- Y2FePt3Si4 (C222), La_Y, 1 in 6: HSE06 D(E) averaged from about 0.4 eV below to about 0.4 eV above E_F 0.291 states/eV per atom
- MgRuSi4 (Fmmm): LDA D(E) averaged from about 0.4 eV below to about 0.4 eV above E_F 0.172 states/eV per atom
- Nb4ZnSnC2 (P-6m2): r2SCAN D(E) averaged from about 0.4 eV below to about 0.4 eV above E_F 0.480 states/eV per atom
- VCo2Ga3 (P4/mmm), Hg_Ga (13-fold site), 1 in 12: SOGGA D(E) averaged from about 0.4 eV below to about 0.4 eV above E_F 0.691 states/eV per atom
- ordered In0.625Ga0.375Te (I4/mmm), neutral V_In (site 2 of 2), 32-atom cell: HSE06 D(E) averaged from about 0.4 eV below to about 0.4 eV above E_F 0.337 states/eV per atom
- Mg3La3AuIn2 (P31m), Hg substituting for In, 1 in 12: PBEsol D(E) averaged from about 0.4 eV below to about 0.4 eV above E_F 0.852 states/eV per atom
- SrFe2P4 (I4/mmm): PBEsol D(E) averaged from about 0.4 eV below to about 0.4 eV above E_F 0.564 states/eV per atom
- LaNiO3 (R-3c), Bi_Ni, 1 in 8: r2SCAN D(E) averaged from about 0.4 eV below to about 0.4 eV above E_F 0.245 states/eV per atom
- La5Ir2Sb (Fmmm), Pb substituting for Sb, 1 in 4: PBEsol D(E) averaged from about 0.4 eV below to about 0.4 eV above E_F 0.930 states/eV per atom
- CaAg2GaS4 (I-42m), Te_S, 1 in 16: PBEsol D(E) averaged from about 0.4 eV below to about 0.4 eV above E_F 0.222 states/eV per atom
- cubic Laves phase TiCo2, Ca_Ti, 1 in 8: HSE06 D(E) averaged from about 0.4 eV below to about 0.4 eV above E_F 0.818 states/eV per atom
- Cr3C2 (R-3c): LDA D(E) averaged from about 0.4 eV below to about 0.4 eV above E_F 1.080 states/eV per atom
- Sc2RhGa8 (P4/mmm): HSE06 D(E) averaged from about 0.4 eV below to about 0.4 eV above E_F 0.267 states/eV per atom
- Ti3Ir3SiGe2 (P-62m): vdW-DF-cx D(E) averaged from about 0.4 eV below to about 0.4 eV above E_F 0.700 states/eV per atom
- La12InSn3 (P4/mmm): PBEsol D(E) averaged from about 0.4 eV below to about 0.4 eV above E_F 1.183 states/eV per atom
- NbRuSi (P-62m): mBEEF D(E) averaged from about 0.4 eV below to about 0.4 eV above E_F 0.639 states/eV per atom
- Tc2P3 (C2/m), neutral V_P (site 3 of 3), 30-atom cell: HSEsol D(E) averaged from about 0.4 eV below to about 0.4 eV above E_F 0.284 states/eV per atom
- TaSi3Ge4 (P-43m): PBEsol D(E) averaged from about 0.4 eV below to about 0.4 eV above E_F 0.499 states/eV per atom, ΔE_mix vs. F-43m SiGe and F-43m TaGe 137.1 meV/atom
- ordered Hf0.5Ti0.5Te2 (P-3m1), neutral V_Te (site 1 of 4), 36-atom cell: rev-vdW-DF2 D(E) averaged from about 0.4 eV below to about 0.4 eV above E_F 0.524 states/eV per atom
- YCo2P2 (P-3m1), Bi substituting for P, 1 in 12: r²SCAN+SOC D(E) averaged from about 0.4 eV below to about 0.4 eV above E_F 0.654 states/eV per atom
- TiFe7 (Im-3m), neutral V_Fe (next to 6 Fe and 2 Ti), 32-atom cell: r²SCAN+rVV10 (remark: doubtful) D(E) averaged from about 0.4 eV below to about 0.4 eV above E_F 0.705 states/eV per atom, spin polarization near the Fermi level -50.48 %, total spin magnetic moment of the cell 61.03 μ_B, highest spin magnetic moment among all atomic sites 2.784 μ_B
- FePt4Pd4 (I4/mmm): r2SCAN D(E) averaged from about 0.4 eV below to about 0.4 eV above E_F 0.871 states/eV per atom, spin polarization near the Fermi level -19.45 %, highest spin magnetic moment among all atomic sites 3.511 μ_B
- Hf2CoSi2 (C2/m), Bi substituting for Si (next to 3 Co, 5 Hf and 1 Si), 1 in 12: r2SCAN D(E) averaged from about 0.4 eV below to about 0.4 eV above E_F 0.542 states/eV per atom
- NbMoN2 (P63/mmc), F_N, 6.25% F: LDA (remark: doubtful: the cells may differ in a second way, such as a distortion that only some of them made, so their differences needn't come from the stated change) D(E) averaged from about 0.4 eV below to about 0.4 eV above E_F 0.310 states/eV per atom